Simulation summary

* amorphous phase of As$_2$Se$_3$, reaction As-Se + H2O → As-OH + H-Se of one molecule with one As-Se bond, at one 2.4 Å bond picked for a low transition state and for a low product, with the attacked As bonded to 3 Se, and the leaving Se to 2 As at an angle of 86° to the bond, with the molecule beside it, before it reacts: r2SCAN+rVV10 (remark: a learned potential made the glass) Bader charge of the attacked As 0.83 e, Bader charge of the leaving Se -0.46 e, Bader charge of the molecule's O -1.24 e, Bader charge of the transferred H 0.62 e
* dissociative electron capture by gaseous AsHBr to give AsH + Br⁻: CCSD(T)//ωB97X-D3(BJ) (remark: not checked against measurements) thermochemical threshold energy at 0 K -0.77 eV
* Bi-doped 3C-SiC (F-43m, 4.5×10²⁰ cm⁻³, 0.926% of C sites substituted), neutral dopants on a regular lattice, r2SCAN cell of the dopant-free crystal, SOC off: LAK on r2SCAN geometries (remark: not checked against measurements) number of free electrons per dopant 1
* one F atom replacing one O atom in amorphous In-Ga-Zn oxide (In:Ga:Zn atomic ratio 2:2:1), on a threefold-coordinated O site with In neighbors at 2.04, 2.06 and 2.07 Å in the pristine host: HSE06 (relaxed in HSE06) (remark: a learned potential made the glass; not checked against measurements; one site in one model) transition level below conduction band (+1/-1) -0.62 eV